Within DFT-PBEsol, Cr substituting for Fe (site 1 of 2) in Cs6Fe2O5 [Cm] (1 in 4) is found to have a cell length a of 7.396 Å, a b of 12.04 Å, a unit-cell parameter c of 7.273 Å, a mean dopant–neighbour distance over the 3 closest atoms of 1.751 Å and a change in cell volume per atom of 0.518 %. Within GAM, the (11-20) face of La4Zn3Ga [R-3m] (d_slab = 13.1 Å) is found to have a calculated electronic band gap of 0.00 eV. SrSe3 [P-42_1m] was studied in DFT-PBEsol, where its Voigt–Reuss–Hill shear modulus equals 26.26 GPa, its Young's modulus (Voigt–Reuss–Hill average) equals 64.82 GPa, its C11 equals 69.37 GPa, its C12 equals 39.58 GPa, its C13 equals 19.69 GPa and its C33 equals 71.05 GPa. Within DFT-PBEsol, YPdAs [P6_3mc] is found to have an incompressibility of 112 GPa. A freestanding sheet of In2S2Se [R-3m] (1L nanosheet) was studied in rMGGAC (remark: doubtful: the run may have ended in a false, metastable or unconverged electronic or spin state), where its valence band maximum below the vacuum level equals 7.26 eV. The (010) face of Zr2CoNi [P2_1/m] (d_slab = 6.0 Å) was studied in TASK, where its electronic DOS in a window of about ±0.2 eV centered on the Fermi energy equals 0.746 states/eV per atom. Within PBEsol+DMFT, the (110) face of Co2Ni [I4/mmm] (d_slab = 3.4 Å) is found to have a max. long-lived d moment (PM state) of 1.382 Bohr magnetons, a max. instantaneous d moment of 1.788 Bohr magnetons and a m*/m_band of 4.387. Within DFT-HSE06, a neutral Ge vacancy defect (Vac_Ge) in LaNiAl4Ge2 [R-3m] (32 atoms per supercell) is found to have an electronic DOS in a window of about ±0.4 eV centered on the Fermi energy of 0.221 states/eV per atom. Within DFT-r2SCAN, Co-site Fe (Fe_Co) in LaCoIn5 [P4/mmm] (sublattice concentration 1/4) (remark: doubtful) is found to have a cell length a of 4.666 Å, a unit-cell parameter c of 7.649 Å, a mean dopant–neighbour distance over the 8 closest atoms of 2.770 Å and a change in cell volume per atom of 1.525 %. P-site Ge (Ge_P) in NaHgPO4 [Cmcm] (sublattice concentration 1/4) was studied in DFT-r2SCAN, where its calculated largest eigenvalue gap in the neighborhood of the Fermi level equals 1.901 eV and its calculated ε(lowest unoccupied) − ε(highest occupied) equals 0.000 eV. Within DFT-HSE06, Y-site Cd (Cd_Y) in SrYCuS3 [Cmcm] (sublattice concentration 1/6) is found to have a calculated largest eigenvalue gap in the neighborhood of the Fermi level of 2.376 eV and a calculated ε(lowest unoccupied) − ε(highest occupied) of 0.000 eV. The (001) face of Rh2Sn [Pnma] (d_slab = 4.0 Å) was studied in DFT-r2SCAN, where its electronic DOS in a window of about ±0.2 eV centered on the Fermi energy equals 1.313 states/eV per atom. The (10-10) face of Mg3RhCu2In3 [P-62m] (d_slab = 19.7 Å) was studied in DFT-r2SCAN, where its surface formation energy equals 0.87 J/m2. Se-site As (As_Se) (next to 1 Ca, 4 Mg and 1 Mn) in CaMg2MnSe4 [Fmmm] (sublattice concentration 1/16) was studied in DFT-HSE06, where its calculated largest eigenvalue gap in the neighborhood of the Fermi level equals 0.992 eV, its calculated ε(lowest unoccupied) − ε(highest occupied) equals 0.657 eV, its total spin moment m_s of the cell equals 1 Bohr magnetons and its maximum local spin moment equals 4.563 Bohr magnetons. A slab model of the (001) surface of Co2PtNi2 (approximately 8 Å in thickness, {110}-oriented in the parent tetragonal frame, iron in place of the outermost cobalt) was studied in HISS, where its electronic DOS in a window of about ±0.2 eV centered on the Fermi energy equals 0.190 states/eV per atom, its spin polarization P close to the Fermi level equals 18.01 % and its maximum local spin moment equals 3.518 Bohr magnetons. A neutral Fe interstitial in FeCl4 [Cmmm] (30-atom cell) was studied in r2SCAN+rVV10, where its displacement d_max of the most displaced host atom equals 0.450 Å.